1. Pd2Au6Al, (100)-oriented film, around 14 Å in thickness, indices relative to the ordered structure's axes, outermost Au exchanged for Ag: AM05 N(E) within ~0.2 eV of EF 0.326 states/eV per atom
2. BaSrRhGe (R3m), Ca substituting for Sr, 1 in 7: rev-vdW-DF2 (remark: doubtful: it includes the strain energy of another functional's geometry) energy of substitution -0.02 eV
3. Rb2K2Zn2SiGe (Amm2): r2SCAN meta-GGA electron band mass 0.92 mₑ
4. PdS (palladium(II) sulfide) (P6_3/mmc), (11-20) face, 5.4 Å slab: r2SCAN meta-GGA (remark: doubtful: it includes the strain energy of another functional's geometry) γ_surf 0.55 J m-2
5. Hf2TaNbGe2 (Immm): PET-MAD-S 1.6 (machine-learned potential) formation energy from the elements -0.65 eV/atom
6. PbGe2Se3 (Cmcm): DFT-LDA (remark: doubtful: it includes the strain energy of another functional's geometry) energy of mixing ΔE_mix (reference states: PbSe and GeSe, both in space group P63/mmc) 25.33 meV per atom
7. (010) Cu2ZnSiO4 surface (C2/m), 5.6 Å slab: r2SCAN+rVV10 electron affinity χ 3.62 eV
8. Cr3Ge (Pm-3n), Fe substituting for Ge, 1 in 8: r2SCAN+rVV10 energy of substitution 1.12 eV
9. NaSrBO3 (P21/c), neutral Sr vacancy, 48-atom cell, from the pure elements: WC (remark: doubtful: it includes the strain energy of another functional's geometry) defect formation enthalpy ΔHf 8.61 eV
10. MnNiSTe (R3m): optPBE-vdW N(E) within ~0.4 eV of EF 0.571 states/eV per atom, spin polarization near EF 30.97 %, maximum spin magnetic moment on a single atom 3.665 Bohr magnetons
11. MnCo5Ni2 (P4/mmm): r2SCAN meta-GGA N(E) within ~0.4 eV of EF 0.781 states/eV per atom, spin polarization near EF -62.43 %, maximum spin magnetic moment on a single atom 3.554 Bohr magnetons
12. Na4AlGaF10 (C2/m): N12-SX calculated band gap 8.28 eV
13. CrPd5P (P4/mmm), neutral Pd monovacancy (VPd) (12-fold site), 28-atom simulation cell: DFT-LDA N(E) within ~0.4 eV of EF 0.717 states/eV per atom, spin polarization near EF 66.54 %, total spin moment ms of the cell 13.69 Bohr magnetons, maximum spin magnetic moment on a single atom 3.324 Bohr magnetons
14. (100) Cd2SnSiP4 surface (I-4), 5.8 Å slab: r2SCAN+SOC (remark: doubtful: it includes the strain energy of another functional's geometry) γ_surf 0.79 J m-2
15. RhCu4Al5 (P4/m): PET-MAD-S 1.6 (machine-learned potential) Voigt–Reuss–Hill shear modulus 50.87 GPa, Young's modulus (Voigt–Reuss–Hill average) 135.0 GPa, stiffness matrix element C11 207.4 GPa, stiffness matrix element C12 62.01 GPa, stiffness matrix element C13 118.7 GPa, stiffness matrix element C33 154.5 GPa
16. InBP2 (R3m), (11-20) surface, 5.4 Å film: r2SCAN meta-GGA mean nearest-neighbour distance 2.147 Å, slab thickness d between the centres of the outermost atoms 4.866 Å, shortest interatomic distance 1.798 Å